DFT results

At the RPBE on r2SCAN geometries level, 1/2[1-11](110) slip in nickel monoaluminide (NiAl) (Pm-3m, No. 221) (ε∥ = +2% (biaxial, in-plane, tension positive)) (remark: not checked against measurements; the energy rises all the way to the end) shows a γ_usf, relaxed parallel as well as perpendicular to the slip plane of 708 mJ/m².